| Formula | Method | Remark | d(ad–Ti), shortest, most stable site [Å] | Height h at the preferred adsorption site, above the top atom of the clean surface [Å] | net atomic charge from Bader analysis at the most stable site [e] | Size of the adatom's Hirshfeld spin moment at its lowest-energy binding site [μB] |
|---|---|---|---|---|---|---|
| Hf adatom on bare TiN(111), Ti-terminated | rev-vdW-DF2 | the program warned about an electronic state | 2.74 | 2.12 | -0.26 | 0.81 |